C$_6$H$_3$F$_5$O$_3$Se (space group No. 2), under an applied pressure of 1 GPa / r²SCAN+D3(BJ) (remark: doubtful: two programs disagree under rVV10) / change in volume: -5.448 %
AuAgIn$_2$ (space group No. 156), under an applied pressure of 2 GPa / r²SCAN / change in volume: -4.680 %
Zr$_3$NiLiCuAl$_3$ (space group No. 190), under an applied pressure of 6 GPa / r²SCAN / change in volume: -4.601 %
Ge$_4$SnSTe$_4$ (space group No. 166), under an applied pressure of 2 GPa / r²SCAN / change in volume: -3.505 %
YPt$_2$Ge$_2$ (space group No. 129), under an applied pressure of 9 GPa / GGA-PBEsol / change in volume: -6.028 %
AgIn$_5$ (space group No. 140), under an applied pressure of 3 GPa / r²SCAN / change in volume: -5.268 %
YCuSi (space group P4/nmm), at 6 GPa / r²SCAN / change in volume: -5.220 %
Co$_4$NiCu$_3$ (space group No. 166), under an applied pressure of 7.5 GPa / GGA-PBEsol / change in volume: -3.352 %
SiBi$_4$Te$_7$ (space group No. 164), under an applied pressure of 4 GPa / r²SCAN+rVV10 / change in volume: -8.775 %
MnFeCoNi (space group No. 119), under an applied pressure of 6 GPa / GGA-PBEsol / change in volume: -2.347 %
In2GeS4 (space group I-4m2), at 8 GPa / r²SCAN / change in volume: -9.685 %
TiPt$_2$S$_2$Se$_4$ (space group No. 156), under an applied pressure of 0.5 GPa / r²SCAN+D3(BJ) / change in volume: -1.549 %
CaAuGa$_6$ (space group No. 123), under an applied pressure of 5 GPa / r²SCAN / change in volume: -6.554 %
YPd5Al2 (space group I4/mmm), at 10 GPa / r²SCAN / change in volume: -5.641 %
Pb$_4$Sn$_4$SeTe$_7$ (space group No. 160), under an applied pressure of 1.5 GPa / r²SCAN / change in volume: -3.012 %
Mg$_2$Y$_3$ (space group No. 123), under an applied pressure of 6 GPa / r²SCAN / change in volume: -11.27 %